Computed values

crystal	symmetry	system	method	remark	theoretical energy gap [eV]	observed
CaCuPtSi2	I-4m2	+1.2% (001) biaxial strain	vdW-DF3-opt1	-	0.0	-
Ca2RhCuGa	Imm2	-	hybrid DFT (HSE06)	-	0.0	-
Fe2CoPtNi2	P4mm	-1.6% (110) biaxial strain	PBEsol+SOC	-	0.0	-
GaB2N2P	I-4m2	-1% (110) biaxial strain	TASK	-	1.3	-
SbS2	P2_1	lattice parameters set to AsS2 values	PBEsol+D3	-	0.8	-
MgSc2ZrN4	I-42m	-	r2SCAN+D3(BJ)-ATM	-	2.8	-
InAlN2	R-3m	+1.2% (0001) biaxial strain	DSH	-	2.9	Al0.5In0.5N (alloy, wurtzite, P63mc): optical gap = 2.56 eV (film, sputtered on sapphire, degenerate n-type 10^20-10^21 cm-3, Burstein-Moss shifted)
LiYTe2	P-3m1	-	DFT (r2SCAN)	-	1.3	-
Ti2VBi	P4/mmm	-	WC	-	0.0	-
Cd2ZnSTe2	Cm	-	DFT-PBEsol	-	0.7	-
Ta4Nb3	I4/mmm	-	mBEEF	-	0.0	-
Cd5SSe3Te	I4mm	-	HISS	-	0.0	-
SrLa2PbO6	R-3	lattice parameters set to SrLa2SnO6 values	hybrid DFT (HSE06)	-	4.4	-
Ag2Zn2AlGaTe6	P1	3 GPa	DFT (r2SCAN)	-	0.8	-
Se	P3121	+1.5% shear strain between [11-20] and [0001]	rev-vdW-DF2	doubtful	0.4	unstrained Se (P3121): band gap = 1.74 eV
W2Mo2SeS7	P1	-	HSE06+D3(BJ)	-	1.3	-